LDA on r²SCAN+rVV10 geometries gives a T-phase (P42/nmc) Hf$_{0.5}$Zr$_{0.5}$O$_2$ (101) film with 6 layers of metal ions and vacuum on both sides (indexed on a 3.6 × 3.6 × 5.2 Å cell, Hf and Zr in alternate planes, with 2 H2O taken up on each face, doped with 1 Sr for Hf and 1 O vacancy per 45 Å² cell, dopants in the outermost cation layer at the face with the higher vacuum level before doping) (remark: the same calculation in r2SCAN+rVV10 missed its lab check) an E$_{seg}$, energy with the dopant at the segregated site minus that with it at the film center of -1.202 eV per Sr.
LDA on r²SCAN+rVV10 geometries predicts that a vacuum-separated ZrO$_2$ (010) slab containing 6 cation planes and constructed from the non-centrosymmetric orthorhombic structure (space group Pca2_1) (Sr-doped in the outermost cation plane, 1 Zr replaced and 1 O removed per 2×1 cell of 54 Å², no adsorbates, polar axis c) (remark: the same calculation in r2SCAN+rVV10 missed its lab check; includes a rearrangement of a face with the dopants in the middle) has an E$_{seg}$, energy with the dopant at the segregated site minus that with it at the film center of -0.748 eV per Sr.